{"compound": "(0001) face of wurtzite-structure ZnO after hydroxylation, carrying 5.6 OH bridges per nm²", "system": "surface Zn atom (bonded to 3 O, and to N of the adsorbate; 1.1 Å below the adsorbate-free surface's top heavy atom) beside the adsorbed product of the step O-In(NMe2)2* + H2O → O-In(NMe2)(OH)* + HNMe2 (earlier: In(NMe2)3 monomer binds at O-H and loses NMe2 as HNMe2), coverage 0.92 per nm²", "method": "r²SCAN on r²SCAN+rVV10 geometries", "remark": "the slab has an unscreened polarization field; the product may have lower forms", "Bader effective charge of zinc in the ground state [e]": 1.24, "Zn Bader charge (core-hole state, incl. hole charge) [e]": 1.81}